Simulation summary

amorphous InGaZnO4 quenched at 270 K/ps, O atom (bonded to 2 In and 2 Zn; to 2 In and 1 Zn without the defect; 2.51 Å from the defect) at interstitial H (charge -1; as H on metal; nearest metals Zn at 1.7 Å, In at 2.0 Å, Zn at 2.1 Å, Ga at 2.7 Å and Ga at 3.4 Å) by LAK on r²SCAN geometries (remark: such values missed their lab check; a learned potential made the glass; usually not the lowest form at this charge) -> NQCC C_Q for ¹⁷O 2.22 MHz
amorphous InGaZnO_x (In/Ga/Zn molar ratio 4/1/1), O atom (bonded to 2 In and 1 Zn; 3.72 Å from the defect) at an O vacancy holding two H (charge +2; as one H on metal and a hydroxyl; the missing O was bonded to 3 In and 1 Zn; nearest metals Zn at 1.9 Å, In at 2.1 Å, In at 2.2 Å, In at 2.4 Å and In at 3.6 Å) by LAK on r²SCAN geometries (remark: such values missed their lab check; a learned potential made the glass) -> NQCC C_Q for ¹⁷O 4.00 MHz
amorphous In-Zn oxide (In:Zn = 2:1), O atom (bonded to 3 In and 1 Zn; 2.85 Å from the defect) at an O vacancy holding one H (charge +1; as H on metal; the missing O was bonded to 3 In; nearest metals In at 1.8 Å, In at 2.1 Å, In at 3.5 Å, In at 3.6 Å and In at 3.6 Å) by LAK on r²SCAN geometries (remark: such values missed their lab check; a learned potential made the glass; includes a lasting rearrangement of the glass) -> NQCC C_Q for ¹⁷O -2.63 MHz